rhombohedral HgCd6Se3Te4 (R3m); r²SCAN; E_form -0.57 eV/atom